hydrogen-passivated silicon (001) 2×1 surface having SB steps with rebonded edge atoms, reaction SnH4(g) + H* → SnH3* + H2(g) (exchange with a surface group; the two bonds swap partners) at a surface Si atom that is rebonded to a step, surface supercell of 4.73 nm² by transition-state theory on HSE06-D3(BJ)//r²SCAN+rVV10 with a ωB97M-V cluster correction (remark: not checked against measurements; a lower path may exist) => log10 of the rate constant of crossing the barrier in s⁻¹ (from the adsorbed state, 800 °C) 0.6
Si(001)-(2×1)-H surface in which the nearest equivalent top-layer site not bonded to the reaction site holds one Ge atom, reaction H* + H* → H2(g) (recombinative desorption) at the two atoms of one dimer (Si-H and Si-H), surface supercell of 2.36 nm² by transition-state theory on HSE06-D3(BJ)//r²SCAN+rVV10 with a CCSD(T) cluster correction (remark: r2SCAN+rVV10 missed its lab check on barriers) => log10 of the rate constant of crossing the barrier in s⁻¹ (400 °C) -7.6, log10 of the rate constant of crossing the barrier in s⁻¹ (600 °C) -2.8, log10 of the rate constant of crossing the barrier in s⁻¹ (800 °C) 0.2, log10 of the rate constant of crossing the barrier in s⁻¹ (1000 °C) 2.3
amorphous SiO2 with 4.1 OH per nm², reaction O-H* + O-TaCl4* → (O)2TaCl3* + HCl (later ligand exchange; following O-H* + TaCl5 → O-TaCl4* + HCl; the grafted Ta is bonded to one O and one OH of the surface), 1.45 nm² cell by transition-state theory on rev-vdW-DF2//r²SCAN+rVV10 (remark: r2SCAN+rVV10 missed its lab check on barriers; a higher saddle may lie on the way; one patch of a glass that a learned potential made; the products lie above the transition state; the saddle may be that of another motion) => log10 of the rate constant of crossing the barrier in s⁻¹ (100 °C) 7.7, log10 of the rate constant of crossing the barrier in s⁻¹ (200 °C) 8.8, log10 of the rate constant of crossing the barrier in s⁻¹ (300 °C) 9.5, log10 of the rate constant of crossing the barrier in s⁻¹ (400 °C) 10.0